Computed values

tetragonal BrClCuO2Sr2 in I4mm, No. 107 | MACE-MPA-0 (machine-learned potential) | minimum optical phonon frequency ω_min at the Γ point (imaginary modes negative): 68.68 1/cm
tetragonal AsCaFRh in P4/nmm, No. 129 | DFT-PBEsol | minimum optical phonon frequency ω_min at the Γ point (imaginary modes negative): 94.01 1/cm
orthorhombic N2NbOY in Pmc21, No. 26 | MACE-MPA-0 (machine-learned potential) | minimum optical phonon frequency ω_min at the Γ point (imaginary modes negative): 87.55 1/cm
monoclinic AgITe in C2/m, No. 12 | PET-OMat-S (machine-learned potential) | minimum optical phonon frequency ω_min at the Γ point (imaginary modes negative): 21.25 1/cm
tetragonal NiTi2W in P4/mmm, No. 123 | MACE-MPA-0 (machine-learned potential) | minimum optical phonon frequency ω_min at the Γ point (imaginary modes negative): 132.7 1/cm
CaYCu2Ga4 in Amm2 | DFT-PBEsol | minimum optical phonon frequency ω_min at the Γ point (imaginary modes negative): 91.59 1/cm
VCo8 in I4/mmm | DFT-r2SCAN (remark: doubtful) | minimum optical phonon frequency ω_min at the Γ point (imaginary modes negative): 179.3 1/cm
SrSn2Ge2 in P-3m1 | PET-MAD-S 1.6 (machine-learned potential) | minimum optical phonon frequency ω_min at the Γ point (imaginary modes negative): 66.19 1/cm
Sc6IrSb2 in P-62m | PET-OMAD-S (machine-learned potential) | minimum optical phonon frequency ω_min at the Γ point (imaginary modes negative): 65.12 1/cm
Zn3S2Te in Imm2 | Stillinger-Weber (force field) | minimum optical phonon frequency ω_min at the Γ point (imaginary modes negative): 96.82 1/cm
MgLaPd2Ge2 in P-3m1 | SevenNet-l3i5 (machine-learned potential) | minimum optical phonon frequency ω_min at the Γ point (imaginary modes negative): 69.78 1/cm
LaUAs2 in P4/mmm | SevenNet-0 (machine-learned potential) | minimum optical phonon frequency ω_min at the Γ point (imaginary modes negative): 58.21 1/cm